First-principles data

crystal	space group	method	remark	mean electron mass [electron masses]
ordered HfSn0.5Ge0.5O4	Cmm2, #35	r2SCAN	-	0.46
ordered Ba3Mg0.5Zn0.5Se4	R32, #155	r2SCAN+rVV10	-	0.82
Ca2S3O3	C2	LDA	-	0.61
F4KY	P4/mmm, #123	TPSS	-	0.75
ordered MgS0.2Te0.8	R3m, #160	r2SCAN+D4	-	0.28
Al7As4P3	R3m, #160	PBEsol	-	0.33
Mg4Ta2O9	P63/m	r2SCAN+D3(BJ)-ATM	-	1.04
Ag2PbSe2	P-3m1, #164	PBEsol	doubtful: the gap is so narrow that the bands may be inverted	0.10
Ca2ThTeS3	Amm2	HLE17	-	2.95
RaSe2Sr	R-3m, #166	r2SCAN+SOC	-	0.42
Rb3NbSe3Te	R3m	r2SCAN	-	1.21
Hg3MoN4	Pmn21, #31	PBEsol	-	1.20
CdZn4Se3Te2	Imm2	r2SCAN	-	0.11
Cl6IrKRb2	I4/m, #87	r2SCAN	doubtful	1.04
CdMgSe2Te4Zn4	C222, #21	r2SCAN	-	0.13
P2Zn	Pna21, #33	PBEsol	-	0.49
ordered Mg0.5Zn0.5KF3	Fm-3m, #225	vdW-DF3-opt1	-	0.52
Cd5Se2Te4Zn	P3m1, #156	PBEsol	doubtful: the gap is so narrow that the bands may be inverted	0.05
ScInN2	P-4m2	TASK	-	0.30
NaPt2Se3	R-3m, #166	r2SCAN	-	0.31
ordered PbHf0.5Zr0.5O3	P1, #1	MS0	-	0.35
MgPb2SSe2	P-3m1, #164	LDA	doubtful	0.24
CdHg2S6Zn3	Pmm2, #25	r2SCAN	-	0.13
ordered Mg0.8Zn0.2S0.4Te0.2Se0.4	Cm, #8	BEEF-vdW	-	0.21